Simulation summary

Calculations on Ti3C2N [Immm, No. 71] with DFT-r2SCAN yield a shear elastic modulus of 214 GPa and a modulus of elasticity of 511 GPa.